Simulation summary

gaseous SiOF(OH)⁻ (doublet, anion of: fluoro(hydroxo)oxosilicon) was studied in ωB97X-D3(BJ), where its Hirshfeld spin population on the F atom equals 0.07 and its Hirshfeld spin population on the hydroxo ligand equals 0.09.